La3Ag2Tl [P-3m1] by r2SCAN, for the best-conducting or the mean polarisation (remark: above a zero of ε1 at 3.89 eV that is too damped to count) → energy ħω_pl of the lowest plasma resonance (highest-conductivity or mean polarisation) 10.88 eV
Ti4FeZn [P4/mmm] by r2SCAN, for the best-conducting or the mean polarisation (remark: above a zero of ε1 at 0.95 eV that is too damped to count) → energy ħω_pl of the lowest plasma resonance (highest-conductivity or mean polarisation) 16.33 eV
Ag₂TeSe₂ [C2/m] by r2SCAN+rVV10, for the best-conducting or the mean polarisation (remark: above a zero of ε1 at 0.69 eV that is too damped to count) → energy ħω_pl of the lowest plasma resonance (highest-conductivity or mean polarisation) 13.93 eV
Sr5Al6 [P-6m2] by r2SCAN, for the best-conducting or the mean polarisation (remark: above a zero of ε1 at 0.73 eV that is too damped to count) → energy ħω_pl of the lowest plasma resonance (highest-conductivity or mean polarisation) 11.07 eV
Ru₃Sn₇ intermetallic [Im3̄m] by r2SCAN, for the best-conducting or the mean polarisation (remark: above a zero of ε1 at 1.41 eV that is too damped to count) → energy ħω_pl of the lowest plasma resonance (highest-conductivity or mean polarisation) 16.56 eV
tantalum antimonide (Ta₅Sb₄) [I4/m] by r2SCAN, for the best-conducting or the mean polarisation (remark: above a zero of ε1 at 0.40 eV that is too damped to count) → energy ħω_pl of the lowest plasma resonance (highest-conductivity or mean polarisation) 19.36 eV
Sc5Sb4S [I4/mmm] by r2SCAN+rVV10, for the best-conducting or the mean polarisation (remark: above a zero of ε1 at 0.69 eV that is too damped to count) → energy ħω_pl of the lowest plasma resonance (highest-conductivity or mean polarisation) 16.13 eV
scandium carbide (Sc₃C₂) [R3̄m] by r2SCAN+rVV10, for the best-conducting or the mean polarisation (remark: above a zero of ε1 at 0.56 eV that is too damped to count) → energy ħω_pl of the lowest plasma resonance (highest-conductivity or mean polarisation) 6.55 eV